Calculated properties

With r2SCAN meta-GGA, we obtain for ordered NiSb0.25As0.75 [P-6m2, No. 187] a computed band gap E_g of 0.00 eV.
Calculations on NiFeHfO5 [P21/c] with r2SCAN+U yield a D_calc of 7.48 g cm⁻³ and an energy above the convex hull of competing phases of 86 meV atom⁻¹.
Calculations on FeCoGe2 [P-31m, No. 162] with r2SCAN meta-GGA (remark: the magnetic order is undecided) yield a magnetic moment per atom of 0.00 μ_B/atom.
With r2SCAN meta-GGA, we obtain for Sr2Mo3O5 [I4/mmm, No. 139] a D_calc of 6.46 g cm⁻³, an atomisation energy per atom of 5.66 eV/atom and a density of states at the Fermi level of 0.254 per eV per atom.
With r2SCAN+U, we obtain for MnHfN2 [P3m1, No. 156] a heat of formation of -1.29 eV/atom.
Calculations on Li2MgFeO4 [Pmn21] with r2SCAN+U yield a heat of formation of -2.03 eV/atom.
Calculations on V2NiH6 [Immm, No. 71] with r2SCAN meta-GGA yield a magnetic moment per atom of 0.00 μ_B/atom.
With r2SCAN meta-GGA, we obtain for Er2Mn3Si [R-3m, No. 166] a volume per atom of 18.3 Å3/atom.
With r2SCAN meta-GGA, we obtain for ScMoF6 [Fm-3m, No. 225] a D_calc of 3.17 g cm⁻³, an energy above the convex hull of competing phases of 7 meV atom⁻¹ and an atomisation energy per atom of 5.29 eV/atom.
With r2SCAN meta-GGA, we obtain for Mg2NbN3 [Ama2, No. 40] a bulk modulus B_0 of 108 GPa.
Calculations on PtGe3 [Pm-3m] with r2SCAN meta-GGA yield a magnetic moment per atom of 0.00 μ_B/atom.
With r2SCAN+U, we obtain for CdMnO3(11-20) [R-3c, No. 167] a surface formation energy of 1.12 J/m².